DFT results

[r2SCAN] hexagonal gallium nitride, N–Si defect pair (N_i–Si_Ga), charge +1, Cs symmetry, atom: the defect's N, with 1 N, 1 Si and 1 Ga as neighbours: on-site force constant along the stiffest axis (all other atoms fixed) = 52.8 eV/Å², on-site force constant along the intermediate principal axis (all other atoms fixed) = 29.4 eV/Å², lowest eigenvalue of the single-atom Hessian (all other atoms frozen) = 4.21 eV/Å²
[r2SCAN] ferroelectric orthorhombic hafnia, C–C defect pair (C_O–C_O), charge +2, at a 4-fold site of O, C1 symmetry, atom: one of the defect's two C, with 1 C and 3 Hf as neighbours: on-site force constant along the stiffest axis (all other atoms fixed) = 78.2 eV/Å², on-site force constant along the intermediate principal axis (all other atoms fixed) = 14.1 eV/Å², lowest eigenvalue of the single-atom Hessian (all other atoms frozen) = 4.82 eV/Å²